Calculations on Ca3Ru2Zn9 in Immm with DFT-r2SCAN yield a nearest-neighbour Zn–Zn distance of 2.52 Å, a first-neighbor distance r(Ru–Zn) of 2.57 Å, a first-neighbor distance r(Ca–Zn) of 2.98 Å and a first-neighbor distance r(Ca–Ru) of 3.01 Å.

Calculations on Mg2Co3P in R-3m with DFT-r2SCAN yield a main component V_zz of the EFG tensor at Mg of -1.37 ×10²¹ V/m², a η of the EFG at Mg of 0.00, a magnitude of the Mg quadrupole coupling constant of 6.58 MHz, a highest pure quadrupole resonance frequency of magnesium of 1.97 MHz, a main component V_zz of the EFG tensor at Co of -3.42 ×10²¹ V/m² and a η of the EFG at Co of 0.24.

Calculations on Mg6PtGa in I4/mmm with DFT-r2SCAN yield a R at λ = 450 nm of 77 %, a R at λ = 550 nm of 82 %, a R at λ = 633 nm of 82 % and a R at λ = 650 nm of 81 %.

Calculations on C22H16Cl4CuS18 in P-1 with r²SCAN+rVV10 yield a V/N of 14.6 Å^3/atom.

With DFT-r2SCAN, we obtain for Sr2PdAu2 in C2/m a CIELAB lightness L* of 72, a CIELAB a* of -1, a CIELAB b* of 4 and a C* of 4.

With r²SCAN+rVV10, we obtain for C22H36MnN6O12 in P-1 an elastic modulus c24 of -2.0 GPa, an elastic modulus c25 of 1.0 GPa, an elastic modulus c26 of 1.0 GPa, an elastic modulus c34 of 2.5 GPa, an elastic modulus c35 of 2.0 GPa and an elastic modulus c36 of 0.5 GPa.

Calculations on Pd6InSb in P-6m2 with DFT-r2SCAN yield a modulus of rigidity (G) of 41.4 GPa, a modulus of elasticity of 114 GPa, a Poisson's ratio σ of 0.38, a D_calc of 11.3 g cm⁻³, an incompressibility K of 163 GPa and a universal anisotropy factor A_U of 1.1.

With r²SCAN+rVV10 shifted to the HSE06 gap, we obtain for NaAt·2H2O in P-1 a 589 nm refractive index along an indicatrix axis inclined at 13° to b of 1.74, an index of refraction at 12° to the a-axis for a wavelength of 589 nm of 1.77 and a principal refractive index at 589 nm (axis nearly normal to the ab plane) of 1.78.